tetragonal Mg₂Cd₅Be₃S₁₀ [I-4] by HSE => calculated SOC-corrected band gap 3.33 eV, crystal density 3.80 g/cm^3, formation energy with respect to competing phases 46 meV/atom
hexagonal Hf₁₁Nb₅N₁₆ [P-6m2], neutral N vacancy (VN), N-rich limit by r²SCAN => formation energy E_f 1.46 eV
tetragonal Ta₆Ni₁₆Ge₃As₄ [I4/mmm] by r²SCAN => average volume per atom 12.5 Å^3/atom
Ca2Ni5O12 [P-1] by r2SCAN+U => bulk modulus K 120 GPa